monoclinic Hf2Zr2TiCrN6 (C2, monoclinic) | rev-vdW-DF2 (remark: not the ground state) | total magnetic moment per atom: 0.22 μ_B/atom
BeMg3SeTeS2 (Cm) | DFT (PBEsol) (remark: without LO-TO splitting) | highest phonon wavenumber at q = 0 (without LO–TO splitting): 497 cm⁻¹